{"formula": "monoclinic HfO2", "case": "(O_i–Ti_Hf) defect complex, charge 0, on the O site with 3 Hf at 2.04 to 2.14 Å, atom: Hf with 8 O at 2.06 to 2.27 Å, 2.2 Å from the defect", "xc": "r²SCAN ΔSCF", "remark": "such values missed their lab check, which had only other elements; the frozen core may make Hf's shifts 10 to 20% too large", "core-level Hf 4f binding-energy shift (relative to the perfect crystal) [eV]": 0.23, "initial-state part of the Hf 4f shift (relative to the perfect crystal) [eV]": 0.29, "final-state (screening) part of the Hf 4f shift (relative to the perfect crystal) [eV]": -0.06}